Computed values

## wurtzite zinc selenide (space group P6_3mc)
DFT (PBE) results
hole mass (harmonic mean over directions): 0.265 m_e
expt.: ZnSe (phase not stated): hole mass 0.6 m_e (300 K, zincblende and wurtzite not distinguished)